Calculated properties

compound, symmetry, system, functional, remark, result
beta-silicon nitride, #176, "complex formed by a P-for-Si substitution and the N vacancy (PSi–VN), on the N site with 3 Si neighbours at a mean 1.74 Å, net spin 1 μB at charge +1 and 0 μB at charge 0", HSE06 hybrid DFT, one charge is never the lowest (negative U); such values missed their lab check, "relaxation energy in charge state +1, from the equilibrium geometry of charge state 0 0.85 eV; Huang–Rhys factor S for relaxation in charge state +1 from the geometry of charge state 0 17; 1D effective phonon energy ħΩ, charge +1, +1/0 CCD 43 meV; relaxation energy in charge state 0, from the equilibrium geometry of charge state +1 0.98 eV; Huang–Rhys factor S for relaxation in charge state 0 from the geometry of charge state +1 17; 1D effective phonon energy ħΩ, charge 0, +1/0 CCD 52 meV"
"Zn2SnO4 (P4122), with 6.25% of Zn replaced by Zr (1.5 × 10^21 cm^-3)", -, "periodic array of neutral dopants, site beside 6 O, at the undoped r2SCAN lattice, site symmetry 2, no spin-orbit coupling", r2SCAN meta-GGA, "not checked against measurements; another form is close in energy, and other methods may prefer it", "mean energy of the Zr d level in the conduction band relative to the VBM 4.72 eV; onset of the Zr d band within the conduction band, measured from the valence band top 4.25 eV; energy above the valence band edge of the top of the Zr d level in the conduction band 5.06 eV; filling factor of the Zr d level inside the conduction band (CB) 0.0 %; Zr site-projected character of the CB-resonant Zr d state 57 %"
monoclinic HfO2, P21/c, "Ca on Hf's site next to Nb on Hf's site, charge -2, spin 1/2, about C1 symmetry, nucleus: Hf with 7 O at 2.05 to 2.24 Å, 3.41 Å from the atom with the most spin", HSE06 hybrid DFT, hardly checked against measurements for such a metal; the isotropic part lacks core polarization, principal component of A(¹⁷⁷Hf) with the smallest absolute value 14.4 MHz; principal component of A(¹⁷⁷Hf) with the second-largest magnitude 14.9 MHz; ¹⁷⁷Hf A-tensor eigenvalue of largest magnitude 15.6 MHz
t-PbTiO3(001) (space group P4mm) between VN(001) electrodes in short circuit, -, "16 cation planes thick, ending in TiO2 below and PbO above, rock-salt VN strained to fit the film, abrupt single-domain model, at the top electrode", r2SCAN+rVV10, "this method missed its lab check; the electrode is strained by up to 5.3%; sensitive to spin; carriers spilled into the film in r2SCAN+rVV10, so barriers and fields reflect a pinned band edge, not the interface; sensitive to the k-mesh; includes any change in the interface's bonding", eff. screening length -0.003 Å
tetragonal magnesium zinc selenide MgZnSe2, #115, "Si-for-Mg substitution (SiMg), an ordered alloy", DD-RSH-CAM, -, highest stable charge state 2 e; q_min (lowest stable charge state) 0.00 e
"Ir(111), with a quarter layer of O in fcc hollows (2×2)", -, "Ge atom (bonded to 4 Cl, and to O of the surface) of intact adsorbed GeCl4, coverage 0.98 per nm²", r2SCAN ΔSCF on r2SCAN+rVV10 geometries, "its lab check passed, but had no case like this; a 3p hole stands in for the 3d one; at best metastable, as a reacted form is lower", "Ge 3d5/2 core-level binding energy (CLBE, Fermi-level reference, aligned to one measured peak) 30.77 eV"
"bare tetragonal SrTiO3(001), TiO2-ended", -, "ordered monolayer of the thiol C6H6S (R-SH → RS* + H*, R = phenyl, H* on a surface anion), 3.3 molecules per nm², 1 per cell", r2SCAN+rVV10 on rev-vdW-DF2 geometries, not checked against measurements, SAM formation energy per molecule vs the unfunctionalized surface and gas-phase precursor (negative if exothermic) -1.69 eV
HfZrO4, Pc, "Sc on Hf's site next to interstitial H, net spin 0 μB at charge 0 and 1 μB at charge -1", HISS, one charge is never the lowest (negative U); from an extrapolated curve; such values missed their lab check, "relaxation energy in charge state -1, from the equilibrium geometry of charge state 0 0.96 eV; Huang–Rhys factor S for relaxation in charge state -1 from the geometry of charge state 0 18"
H3PO4 attack on a Hf(OH)3-OHf(OH)3 cluster representing HfO2 with Hf–O bond rupture in aqueous medium, -, "4 further explicit waters, etchant at 1 mol/L, a path on which the metal first binds the new group", LC-ωPBE-D3(BJ)/SMD//B3LYP-D4, "this method missed its lab check; the metal has fewer neighbors than in many solids, so may react far more easily than its film; the metal may hold too few waters; ωB97M-V's barriers on metals are below measured ones; forms with a further bridge, which can be much lower, were left out", "largest free energy barrier at 25 °C measured from the reactants or any preceding minimum 52.6 kJ mol⁻¹; log₁₀(k_TST/s⁻¹) per bond (25 °C, [etchant] = 1 M) 3.6"
the first transition state in the aqueous cleavage of the Ge-O bond of Ge(OH)3-OSiH3 (a cluster model of SiGe's oxide) by OH⁻, -, "2 further explicit waters, etchant at 1 mol/L, associative path; at this point: Ge-O forms and H transfer", ωB97M-V/SMD//B3LYP-D4, -, "Ge-O Wiberg bond order (bond to the leaving group) 0.63; IAO net charge q(Ge) of the central atom 1.72 e; IAO charge on the leaving O -1.01 e; WBI(Ge–O, forming) 0.26"
[Hf(C2H3O2)(OH)2(H2O)4]⁺(aq), -, "distorted dodecahedral, singlet, ligand bound by 2 carboxyl O; ligand, in any protonation state: acetate", ωB97M-V/SMD//B3LYP-D4 with no outer waters, -, E_HOMO -10.729 eV; E_LUMO (possibly a diffuse state) 0.524 eV; solvation free energy (continuum model) -361.1 kJ mol⁻¹; dipole moment about the center of mass 9.81 D
HfS2 (P-3m1) with 2.08% of the S sites occupied by Br (6.2×10²⁰ cm⁻³), -, "bulk layered crystal, periodic array of neutral dopants, at the undoped r2SCAN+rVV10 lattice", r2SCAN on r2SCAN+rVV10 geometries, not checked against measurements, "SOC-induced change in E_F − E_CBM (undoped host, rigid-band approximation, same electron concentration) 0.000 eV"
β-gallium oxide, -, "complex formed by a C-for-O substitution and a C-for-O substitution (CO–CO), charge +1, spin 1/2, on the O site with 3 Ga at a mean 1.91 Å and the O site with 3 Ga at a mean 1.91 Å, about Ci symmetry, nucleus: O with 3 Ga at 1.81 to 1.95 Å, 3.36 Å from the atom with the most spin, mean of 2 alike", PBEsol on HSE06 geometries, -, ¹⁷O Fermi contact term -8.95 MHz; anisotropic ¹⁷O hyperfine coupling constant b (A∥ = a + 2b) -3.04 MHz; ¹⁷O NQCC 6.65 MHz; site spin magnetisation (Voronoi-cell integration) 0.018 electrons
bare W(110), -, "Si atom (in ClSi; bonded to Cl, and to 4 W of the surface) of reacted SiCl2 (split into ClSi (on W) and Cl (on W)), coverage 0.88 per nm²", RPBE ΔSCF on r2SCAN+rVV10 geometries, "its lab check passed, but had no case like this; other products may be lower", "Si 2p3/2 core-level binding energy (CLBE, Fermi-level reference, aligned to one measured peak) 99.34 eV"
the gas-phase dissociative ionization e⁻ + P(SiMe3)Cl2 → PCl2 + SiMe3⁺ + 2 e⁻, -, -, ωB97M-V//ωB97X-D3(BJ), not checked against measurements, thermochemical reaction threshold ΔE(0 K) 9.03 eV
As on Si's site near the interface of SiO2 on the polar faces of 4H-SiC, -, "2.5 Å into the amorphous SiO2 from interface 2, the C face, (000-1), of 4H-SiC against SiO2, at a site bonded to 1 C + 3 O, Fermi level at the VBM of 4H-SiC, against grey As and Si", HISS, one site in one model; its depth differs with its charge; not checked against measurements, formation energy of the defect with charge q = +1 3.68 eV
nickel substituted on the Pt sublattice and paired with a neighbouring Se vacancy in free-standing 1T-PtSe2 monolayer, -, -, rev-vdW-DF2, depends on the cell's size; not checked against measurements, "formation energy when neutral (from fcc Ni, fcc Pt and solid Se) 2.09 eV"
N2O adsorbed on Mo(110) with a precoverage of 4.5 N(CH3)2 nm⁻², -, 1.12 nm² cell, RPBE//rev-vdW-DF2, the same calculation in rev-vdW-DF2 missed its lab check on clean surfaces; an adsorbed state may be short-lived; it may split as it lands, binding energy to the surface (negative if bound) -0.91 eV
initially bare GaAs(110) surface at HCl coverage of 4.4 nm⁻², -, 1.35 nm² cell, r2SCAN+rVV10, -, number of back bonds broken in the simulation cell 0
"thermal ALD of CuAl2 on Al/Cu-terminated θ-CuAl2(101) from Cu(P(CH3)3)(acac), then AlI3, then H2", -, "doses: 10 Pa for 2 s then 100 Pa for 10 s then 100 Pa for 10 s, with 5 s purges, acac: acetylacetonate", a mean-field microkinetic model on r2SCAN+rVV10//rev-vdW-DF2 (worse than guessing on published processes), "this model missed its lab check; growth from the precursor alone may be false; the precursor already loosens a ligand as it lands; the model has no sink for the precursor's carbon, so any that stays limits growth; saturation is unsure, as dense layers rebuild the surface; no growth of CuAl2, with solid Al2O3 favoured; that may be false, as this functional puts deposition too far uphill", "net GPC (Al, 100 °C) 0.00 atoms/nm²; net GPC (Cu, 100 °C) 0.00 atoms/nm²"
amorphous In-Ga-Zn oxide (In:Ga:Zn = 2:3:1), -, "Ga atom (bonded to 5 O; 3.94 Å from the defect) at an O vacancy (charge 0; the missing O was bonded to 1 In, 1 Ga and 1 Zn; nearest metals In at 1.8 Å, Ga at 2.0 Å, Zn at 2.2 Å, In at 3.3 Å and In at 3.5 Å)", r2SCAN meta-GGA, not checked against measurements; a learned potential made the glass; includes a lasting rearrangement of the glass; with the core hole its sign may differ, Ga 1s BE shift (initial state only) vs. mean Ga BE of the defect-free film -0.22 eV; initial-state ΔBE(Ga 1s) vs. the same atom without the defect 0.06 eV
amorphous In-Ga oxide (In:Ga = 3:1), -, "In atom (bonded to 6 O at 2.09 to 2.38 Å) (the lower in coupling of 2 such), defect-free, quenched sample 8", r2SCAN with semicore states, "such values missed their lab check, which had only other elements; a learned potential made the glass", ¹¹⁵In NMR quadrupolar coupling parameter C_Q -228 MHz
wurtzite AlN, P63mc, "Ge on Al's site next to O on N's site, charge -1, spin 1/2, about C1 symmetry", HSE06 hybrid DFT, this charge is never the stable one, total spin population on the Al atoms 0.30 electrons; total spin population on the Ge atoms 0.34 electrons; total spin population on the N atoms 0.33 electrons; total spin population on the O atoms 0.02 electrons
m-zirconia, -, "Ni-for-Zr substitution (NiZr), charge 0, spin 1, about C1 symmetry, nucleus: O with 1 Ni at 1.86 Å and 2 Zr at 2.07 to 2.08 Å, 1.86 Å from the atom with the most spin", HSE06 hybrid DFT, "a lower, rearranged state exists", ¹⁷O Fermi contact term -2.16 MHz; anisotropic ¹⁷O hyperfine coupling constant b (A∥ = a + 2b) 4.71 MHz; ¹⁷O NQCC -6.26 MHz; asymmetry parameter η 0.27; site spin magnetisation (Voronoi-cell integration) -0.057 electrons; p-projected spin magnetization within the atom's PAW sphere -0.050 electrons